Computed values

Task: estimate the r²SCAN+rVV10 result for a freestanding (111)-oriented film of R3-phase HfO2 (5 cation layers thick) (indexed on a 5.1 × 5.1 × 5.1 Å cell, with 2 × (O replaced by NH) on each face per 44 Å² cell, faces named by its polarization as cut) (remark: not checked against measurements; the film left that phase as it relaxed, and what it became depends on the search).
Answer: distance between cation planes 1 and 2, counting from the positively polarised side 2.916 angstrom, distance between cation planes 2 and 3, counting from the positively polarised side 2.953 angstrom, distance between cation planes 3 and 4, counting from the positively polarised side 2.953 angstrom and distance between cation planes 4 and 5, counting from the positively polarised side 2.916 angstrom

Task: estimate the r²SCAN+rVV10 result for a free-standing (100) film of 6 cation layers cut from antipolar orthorhombic (Pbca) Hf0.5Zr0.5O2 (indexed on a 10.0 × 5.2 × 5.1 Å cell, Hf and Zr in alternate planes, with 3 H2O taken up on each face per 27 Å² cell) (remark: not checked against measurements).
Answer: mean interplanar spacing of cation planes 1 and 2 over both film surfaces, indexed from each surface inwards 2.302 angstrom, mean interplanar spacing of cation planes 2 and 3 over both film surfaces, indexed from each surface inwards 2.696 angstrom and mean interplanar spacing of cation planes 3 and 4 over both film surfaces, indexed from each surface inwards 2.313 angstrom

Task: estimate the r²SCAN+rVV10 result for free-standing wz-ZnO(0001) (bulk space group P6_3mc, thickness of 6 cation layers) (2×2 periodicity, ion pairs adsorbed at 4 per 36 Å², NH2⁻ on the positive side and H⁺ on the negative side) (remark: not checked against measurements).
Answer: distance between cation planes 1 and 2, counting from the positively polarised side 2.477 angstrom, distance between cation planes 2 and 3, counting from the positively polarised side 2.621 angstrom, distance between cation planes 3 and 4, counting from the positively polarised side 2.608 angstrom, distance between cation planes 4 and 5, counting from the positively polarised side 2.609 angstrom and distance between cation planes 5 and 6, counting from the positively polarised side 2.602 angstrom

Q: What does r²SCAN+rVV10 give for a substrate-free (010) film of beta-Ga2O3 (C2/m) made up of 7 cationic layers (indexed with a = 12.2 Å, b = 3.0 Å, c = 5.8 Å, no adsorbates) (remark: not checked against measurements)?
A: The mean interplanar spacing of cation planes 1 and 2 over both film surfaces, indexed from each surface inwards is 1.734 angstrom, the mean interplanar spacing of cation planes 2 and 3 over both film surfaces, indexed from each surface inwards is 1.485 angstrom and the mean interplanar spacing of cation planes 3 and 4 over both film surfaces, indexed from each surface inwards is 1.537 angstrom.

Task: estimate the r²SCAN+rVV10 result for a vacuum-separated ZrO2 (011) slab containing 12 cation planes and constructed from the nonpolar orthorhombic structure (space group Pbcn) (indexed with a = 5.0 Å, b = 5.6 Å, c = 5.2 Å, no adsorbates) (remark: not checked against measurements; the Pbcn crystal isn't quite a minimum; it may have no barrier to the lower form; only metastable).
Answer: mean interplanar spacing of cation planes 1 and 2 over both film surfaces, indexed from each surface inwards 1.796 angstrom and mean interplanar spacing of cation planes 3 and 4 over both film surfaces, indexed from each surface inwards 1.974 angstrom